Simulation summary

Crystal  Case  Theory  Remark  Isotropic ³¹P hyperfine coupling constant [MHz]  Anisotropic part of the ³¹P hyperfine tensor, (A∥ − a_iso)/2 [MHz]
4H-SiC  complex formed by Cl at the C position and P at the C position (Cl_C–P_C), 4H polytype, charge -1, spin 1/2, on the hexagonal site of C and the quasi-cubic site of C, about C1 symmetry, nucleus: P with 4 Si at 2.10 to 2.15 Å, part of the defect, 4.85 Å from the atom with the most spin  r2SCAN on HSE06 geometries  probably depends on the cell's size; the isotropic part lacks core polarization  -1.02  0.10